Computed values

crystal  space group  case  method  remark  result  expt.
rhombohedral Sr3Ag2  R-3  Ag(Sr)[0] defect (4-fold site), supercell of 30 atoms, under silver-rich conditions  HSE06  doubtful: it includes the strain energy of another functional's geometry  formation energy 0.55 eV  -
hexagonal Na3Ca3InP4  P63mc  Sr(Na) defect, on 1 of 12 sublattice sites  MS1  doubtful: it includes the strain energy of another functional's geometry  ΔE_sub 0.18 eV  -
hexagonal YTaN2  P63/mmc  -  r²SCAN  -  DOS within ~0.2 eV of EF 0.023 states/eV per atom  -
Ti2Mo3  R-3m  (11-20) surface, 8.8 Å film  PBEsol  -  surface energy per unit area 2.59 J m⁻²  -
Mg2CdHgTe4  P3m1  (11-20) surface, 9.2 Å film  vdW-DF2  -  E_vac − E_CBM 3.74 eV  -
eta2-AlCu  C2/m  neutral Cu vacancy (site 2 of 3), 30-atom cell, Al-rich  PET-MAD-S 1.6 (machine-learned potential)  -  formation energy 0.65 eV  -
B3 ZnO  -  Ag(Zn) defect, on 1 of 16 sublattice sites  HSE06  doubtful: the run may have ended in a false, metastable or unconverged electronic or spin state  calculated widest gap in the density of states around EF 1.746 eV; calculated highest occupied to lowest unoccupied eigenvalue gap 0.000 eV; total spin moment ms of the cell 1 Bohr magnetons  undoped ZnO (zinc blende, F-43m): band gap 3.27 eV
Ir2MnTe6  -  (010) film, about 8 Å thick (on the ordered crystal's own axes)  LDA  -  E_vac − EF 4.84 eV  -
monoclinic BaAgF6  C2/m  (010) face, 11.5 Å slab  PBEsol  -  calculated band gap 0.00 eV  -
NaBaAgSnSe4  I-4  (100) surface, 14.8 Å film  r2SCAN+SOC  -  surface energy per unit area 0.28 J m⁻²  -
orthorhombic VCr3  Cmcm  C(i)[0] defect, supercell of 32 atoms, under vanadium-rich conditions  LDA  doubtful: it includes the strain energy of another functional's geometry  formation energy 0.36 eV  -
monoclinic CaGa4O7  C2/c  Hg(Ga) defect (site 2 of 2), on 1 of 8 sublattice sites  r²SCAN  -  ΔE_sub 6.42 eV  -
monoclinic Hf3Ta4NbC8  Cm  O(C) defect (site 2 of 8), on 1 of 24 sublattice sites  PBEsol  -  ΔE_sub -3.45 eV  -
monoclinic Au3InSbBi  P21/m  V(Bi)[0] defect, 24-atom supercell, elemental reference states  PBEsol  -  formation energy 0.53 eV  -
triclinic Zr2Pd3Te10  P-1  V(Te)[0] defect (site 1 of 5), supercell size: 30 atoms  HSE06+D3(BJ)  doubtful: the average over energy may be far from the value at the Fermi level itself, and can even change the other way  DOS within ~0.4 eV of EF 0.314 states/eV per atom  -
RbAuCdS2  Pcca  neutral Au-on-Cd antisite, 40-atom cell  r²SCAN  -  total spin moment ms of the cell 1 Bohr magnetons; maximum spin magnetic moment on a single atom 0.217 Bohr magnetons  -